Computed values

We ran r2SCAN+D3(BJ) on monoclinic AgNCO (space group P2₁/m) (-1.5% uniaxial strain along [100]) and found that its calculated E_gap is 3.36 eV.
When Mg4SeTe3 (space group R3m) (-2.4% biaxial strain in the (0001) plane, other dimensions held) is calculated with PBEsol+D3, the calculated E_gap is 2.11 eV.
We ran DFT-HSE06 on rock salt TiC (space group Fm3̄m) (+1.5% uniaxial strain along [110]) and found that its calculated E_gap is 0.00 eV.
When orthorhombic ZrTi₃C₄ (space group Pmmm) is calculated with HSEsol, the calculated E_gap is 0.00 eV.